{"compound": "SrTa2O6", "space_group": "P63/mcm", "method": "DFT-r2SCAN", "electronic part of the relative permittivity (εel)": 3.74, "min ω_opt(Γ) [1/cm]": -14, "frequency of the highest optical mode at the Γ point (LO–TO splitting included) [1/cm]": 768}
{"compound": "monoclinic Ba2AcNbO6", "space_group": "P2_1/c", "method": "DFT-r2SCAN", "electronic part of the relative permittivity (εel)": 4.38, "min ω_opt(Γ) [1/cm]": 50, "frequency of the highest optical mode at the Γ point (LO–TO splitting included) [1/cm]": 745}
{"compound": "LiNiO2", "space_group": "P21/c", "method": "PBEsol+U", "electronic part of the relative permittivity (εel)": 9.03, "min ω_opt(Γ) [1/cm]": 167, "frequency of the highest optical mode at the Γ point (LO–TO splitting included) [1/cm]": 635}
{"compound": "Ba2FeO4", "space_group": "Cmce", "method": "PBEsol+U", "electronic part of the relative permittivity (εel)": 7.61, "min ω_opt(Γ) [1/cm]": 86, "frequency of the highest optical mode at the Γ point (LO–TO splitting included) [1/cm]": 578}
{"compound": "rhombohedral GeAs2Te4", "space_group": "R-3m", "method": "DFT-r2SCAN", "electronic part of the relative permittivity (εel)": 66.26}
{"compound": "orthorhombic BaMgF4", "space_group": "Cmc2_1", "method": "DFT-r2SCAN", "electronic part of the relative permittivity (εel)": 2.23, "min ω_opt(Γ) [1/cm]": 55, "frequency of the highest optical mode at the Γ point (LO–TO splitting included) [1/cm]": 569}
{"compound": "orthorhombic RaSrHf2O6", "space_group": "Pmma", "method": "DFT-r2SCAN", "electronic part of the relative permittivity (εel)": 4.25, "min ω_opt(Γ) [1/cm]": -45, "frequency of the highest optical mode at the Γ point (LO–TO splitting included) [1/cm]": 822}
{"compound": "tetragonal SrHgF4", "space_group": "I4_1/amd", "method": "DFT-r2SCAN", "electronic part of the relative permittivity (εel)": 2.68}
{"compound": "monoclinic ZrH2Si2O5", "space_group": "C2", "method": "DFT-r2SCAN", "electronic part of the relative permittivity (εel)": 2.55}
{"compound": "monoclinic Be4In3Al5S16", "space_group": "Pm", "method": "DFT-r2SCAN", "electronic part of the relative permittivity (εel)": 6.16, "min ω_opt(Γ) [1/cm]": 69, "frequency of the highest optical mode at the Γ point (LO–TO splitting included) [1/cm]": 647}
{"compound": "orthorhombic K2AgAuO4", "space_group": "Immm", "method": "DFT-r2SCAN", "electronic part of the relative permittivity (εel)": 3.69, "min ω_opt(Γ) [1/cm]": 77, "frequency of the highest optical mode at the Γ point (LO–TO splitting included) [1/cm]": 676}
{"compound": "hexagonal LiCN", "space_group": "P6_3mc", "method": "DFT-r2SCAN", "electronic part of the relative permittivity (εel)": 2.18, "min ω_opt(Γ) [1/cm]": 63, "frequency of the highest optical mode at the Γ point (LO–TO splitting included) [1/cm]": 2158}
{"compound": "BeF2", "space_group": "I-4m2", "method": "DFT-r2SCAN", "electronic part of the relative permittivity (εel)": 1.44, "min ω_opt(Γ) [1/cm]": 5, "frequency of the highest optical mode at the Γ point (LO–TO splitting included) [1/cm]": 950}
{"compound": "triclinic Ca2NiSbO6", "space_group": "P-1", "method": "PBEsol+U", "electronic part of the relative permittivity (εel)": 9.85, "min ω_opt(Γ) [1/cm]": 97, "frequency of the highest optical mode at the Γ point (LO–TO splitting included) [1/cm]": 656}